Computed values

- Zr-Ag-In compound ZrAgIn (F-43m): DFT-r2SCAN net spin moment 0.0 μB per atom
- AgCd2GaS4 (Pmn21): r2SCAN+rVV10 B$_0$ 66 GPa
- Ca$_5$Te$_4$S (Immm): diffusion Monte Carlo on cohesion (with LDA's fixed nodes, against r2SCAN) DMC correction to the cohesive energy -0.07 eV atom⁻¹
- Sr2CuF6 (Cmce): r2SCAN+U (remark: the magnetic order is undecided) largest atomic magnetic moment 0.79 μ_B, saturation magnetisation μ_0M_s 0.09 T, magnetic energy difference ΔE = E$_{other}$ − E$_{FM}$ (lowest-energy other order) 0.0 meV per magnetic atom
- Ca$_4$Li$_2$Si$_4$O$_{13}$ (P-1): DFT-r2SCAN V/N 12 Å^3/atom
- manganese niobium oxide (Mn$_3$Nb$_6$O$_{11}$) (P-3m1), start: r²SCAN: spin-polarised G0W0 from r2SCAN (with r2SCAN+U's spin-orbit coupling added) spin–orbit-corrected G₀W₀(r²SCAN) bandgap 1.11 eV, conduction band edge spin splitting (r2SCAN+G0W0 with SOC) 0.00 eV, E(lowest empty d) − E$_{CBM}$ (G₀W₀/r²SCAN + SOC) 0.00 eV
- calcium bismuth indium oxide (Ca$_2$BiInO$_6$) (R3): DFT-r2SCAN net spin moment 0.0 μB per atom
- strontium calcium niobium oxide (SrCaNb$_2$O$_7$) (Cmcm): DFT-r2SCAN theoretical density 4.67 g/cc, cohesive energy per atom 6.49 eV atom⁻¹